| Formula | Space group | System | Theory | Remark | Result |
|---|---|---|---|---|---|
| Zr₄C₂TeSe | P6̄m2, #187 | (112̄0)-oriented surface, 8.7 Å film | HSEsol | - | workfunction 3.72 eV |
| RhPt₂Zn | I4/mmm, #139 | (100)-oriented surface, 7.7 Å film | DFT-PBEsol | - | surface formation energy 2.09 J/m^2 |
| Ga2Al2P3Sb | Amm2 | neutral P vacancy (site 2 of 2), 32-atom cell | DFT-r2SCAN | - | total magnetization of the cell 1 Bohr magnetons; largest local spin magnetic moment μ_spin 0.111 Bohr magnetons |
| Mg₂Zn₃S₄Se | Cm, #8 | (010)-oriented surface, 5.9 Å film | DFT-PBEsol | - | ionization potential (IP) 5.99 eV |
| CoNi₂CuPt | C2, #5 | - | DFT-r2SCAN | - | mean density of states in a window of roughly ±0.4 eV centred on EF 0.913 states/eV per atom; spin polarization near the Fermi level -65.05 %; largest local spin magnetic moment μ_spin 2.045 Bohr magnetons; alloy formation enthalpy from the Imm2 parent compounds CoNi₂Cu₂ and CoNi₂Pt₂ -14.47 meV atom⁻¹ |
| RhMnNi2Se8 | C2/m | - | rVV10 | not the ground state | K0 54 GPa |
| Sr2AuAg3Al4 | P-4m2 | - | DFT-PBEsol | - | mean density of states in a window of roughly ±0.4 eV centred on EF 0.487 states/eV per atom |
| ScPd₂In₂ | P3̄m1, #164 | (0001)-oriented surface, 10.9 Å film | DFT-r2SCAN | - | average nearest-neighbour interatomic distance 2.720 Å; film thickness measured between the outermost atomic centers 9.184 Å; shortest interatomic contact 2.694 Å |